Simulation summary

wolframite-type nickel molybdate (No. 13), Hf on the Ni site (HfNi), site fraction 1/4
functional: TM
remark: not the ground state; doubtful: it includes the strain energy of another functional's geometry
ΔE_sub: -6.06 eV

Zr2NbIn (P4/mmm), (110) surface, 5.0 Å film
functional: HSE06
electron work function: 4.16 eV

stannite Cu2CdSiTe4 (No. 121), Se on the Te site (SeTe), site fraction 1/16
functional: SOGGA
remark: doubtful: it includes the strain energy of another functional's geometry
ΔE_sub: -0.36 eV

intermetallic Ta8Zn (No. 139)
functional: PBEsol
electronic DOS in a window of about ±0.2 eV centered on the Fermi energy: 0.904 states/eV per atom
Hill-averaged shear modulus G_H: 48.91 GPa
E_Hill: 135.4 GPa
C11: 229.5 GPa
C12: 203.2 GPa
C13: 155.7 GPa